[DFT (PBEsol)] Li2MoSe4 [Fd-3m]: Hill-averaged shear modulus G_H = 13.91 GPa, VRH-averaged elastic modulus E = 36.44 GPa, stiffness matrix element C11 = 55.89 GPa, stiffness matrix element C12 = 19.96 GPa, stiffness matrix element C44 = 11.72 GPa